Calculated properties

## monoclinic Ti3O3N2 (Cm)
r2SCAN meta-GGA results
volume per atom: 11.4 A^3/atom